DFT results

SnHf2O6 (C222) by DFT-PBEsol -> cell volume per atom 24.3 Å³/atom
cubic cadmium indium sulfide by DFT-r2SCAN -> E_form -0.81 eV atom⁻¹
(11-20) B4 magnesium selenide surface, film thickness 4.2 Å by PW91 -> electron affinity 3.19 eV
monoclinic W2NbS3Se3 (Cm), atomically thin sheet, 1L nanosheet by r2SCAN+D3(BJ)-ATM -> calculated band gap 0.00 eV
trigonal Si3GeSn2 (P3m1) by PET-OMAD-S (machine-learned potential) -> E_form 0.11 eV atom⁻¹
trigonal NbCs2F6 (P-3m1), Cs_i⁰, simulation box of 27 atoms by DFT-PBE (remark: doubtful) -> electronic density of states near the Fermi level (within about 0.4 eV) 0.622 states/eV per atom
HgSbSeS2, sheet by DFT-PBEsol -> electron band mass 0.30 m_0
Ta5NbN6 (P-62m), (10-10) surface, 4.5 Å film by DFT-PBEsol -> WF 4.60 eV